{"formula": "a-InGaZnO4 (cooling rate 3 K/ps)", "case": "In atom (with a share of the trapped electrons; neighbours O at 2.18, 2.19, 2.30, 2.30 and 2.32 Å; nearest metal Ga at 3.15 Å; 3.68 Å from the defect) at interstitial H (charge -1; as a hydroxyl; nearest metals Ga at 2.4 Å, In at 2.5 Å, In at 2.8 Å, In at 3.2 Å and Zn at 3.3 Å)", "xc": "HSE06 ΔSCF on r2SCAN geometries", "remark": "not checked against measurements; a learned potential made the glass; it may ionize in a larger cell; metals trap two of the electrons, and in HSE06 such forms are almost never as stable as charge +1; includes a lasting rearrangement of the glass; without the cell's charged background, about 0.2 eV higher per unit of positive charge", "In 3d chemical shift in binding energy, referenced to the average of all In sites in the defect-free film [eV]": -1.46}